Simulation summary

CaY₃ON₃ (P4/mmm, No. 123) was studied in DFT-r2SCAN, where its total magnetic moment per atom equals 0.0 μ_B/atom.